Simulation summary

When ordered WS0.5TeSe0.5 (Cm) is calculated with r2SCAN+rVV10, the energy of formation is -0.39 eV per atom.
We ran AM05 on MoPt2-type Ni$_{2}$V (+0.8% (010) biaxial strain) and found that its density of states within about 0.2 eV of the Fermi level is 0.882 states/eV per atom and its mean Fermi velocity is 3.355 10⁵ m/s.
When rhombohedral HfP$_{2}$Sc (R-3m, No. 166) is calculated with DFT (LDA), the volume is 17.3 Å³ per atom.
We ran DFT-PBEsol on MoIrPt (I4mm) and found that its resistivity times mean free path, ρλ (mean over directions) is 7.048 10⁻¹⁶ Ω m², its resistivity times mean free path, ρλ (in the basal plane) is 5.302 10⁻¹⁶ Ω m², its resistivity times mean free path, ρλ (along c) is 20.67 10⁻¹⁶ Ω m², its Poisson's ratio (Hill average) is 0.287, its longitudinal speed of sound in a polycrystal is 5.305 km/s and its transverse speed of sound in a polycrystal is 2.901 km/s.
When monoclinic MgO$_{3}$Sn (P2$_{1}$/m, No. 11) ([010] axis strained uniaxially by -0.8%) is calculated with DFT-HSE06, the lattice constant a is 5.407 Å, the lattice constant b is 3.210 Å, the lattice constant c is 7.840 Å, the density is 4.889 g/cm³, the mean distance to the nearest neighbour is 1.994 Å and the shortest distance from Sn to its first shell of neighbours is 2.002 Å.
When tetragonal LaMoN$_{2}$ (P4/mmm, No. 123) is calculated with DFT-PBEsol, the energy of formation is -1.14 eV per atom.
When monoclinic Ge$_{2}$Zr (P2$_{1}$/m, No. 11) is calculated with r2SCAN+SOC, the density of states within about 0.4 eV of the Fermi level is 0.279 states/eV per atom.
When monoclinic AtSY (P2$_{1}$/m, No. 11) is calculated with DFT-r2SCAN, the volume is 37.6 Å³ per atom.
We ran AM05+SOC on tetragonal CdIn$_{4}$La (P4/mmm, No. 123) (remark: doubtful: it includes the strain energy of another functional's geometry) and found that its energy of formation is -0.20 eV per atom.
We ran ωB97X on hexagonal CdCl$_{3}$Rb (P6$_{3}$/mmc, No. 194) and found that its calculated smallest direct gap is 9.695 eV.
When tetragonal GeMnSr (P4/nmm, No. 129) ([001] axis strained uniaxially by -1%) is calculated with PBEsol+DMFT, the calculated band gap is 0.00 eV.
When tetragonal Br$_{2}$Cl$_{4}$Cs$_{2}$Se (I4/mmm, No. 139) (+1.5% (001) biaxial strain) is calculated with DFT-PBEsol, the energy relative to the unstrained cell is 0.794 meV/atom and the mean in-plane stress, positive in tension is 0.266 GPa.
When rhombohedral BiKLi$_{2}$ (R-3m, No. 166) is calculated with DFT-r2SCAN, the energy of formation is -0.61 eV per atom.
When tetragonal CaF$_{2}$ (P4$_{2}$/mnm, No. 136) is calculated with DFT-PBEsol, the lowest optical phonon at the zone centre (negative if imaginary) is 41.37 cm⁻¹, the mean lattice thermal conductivity at 300 K is 7.925 W/(m K), the lattice thermal conductivity across the c axis at 300 K is 6.548 W/(m K), the lattice thermal conductivity along the c axis at 300 K is 10.68 W/(m K) and the mean lattice thermal conductivity at 300 K with a single isotope of each element is 7.951 W/(m K). Experiment gives CaF2 (Fm-3m) a thermal conductivity of 9.7 W/(m K) (Kodak Irtran 3). Experiment gives CaF2 (cubic, Fm-3m) a thermal conductivity of 10 W/(m K). Experiment gives CaF2 (phase not stated) a thermal conductivity of 10 W/(m K) (undoped).
When rock-salt BaO is calculated with AFQMC, the cohesive energy is 5.108 eV/atom. In the lab, it shows a cohesive energy of 235 kcal/mol (atomization energy per formula unit).
When tetragonal Co$_{5}$MnNi$_{2}$ (I4/mmm, No. 139) (cell parameters taken from MnCo$_{5}$Pt$_{2}$) is calculated with MS-B86bl, the calculated band gap is 0.00 eV.